DFT results

SrTcO3 in Pnma, double counting: following, bands: r2scan, kelvin: 600
functional: r²SCAN+DMFT at 600 K, paramagnetic
DMFT persistent local moment: 2.51 μ_B
instantaneous local moment (DFT+DMFT): 2.76 μ_B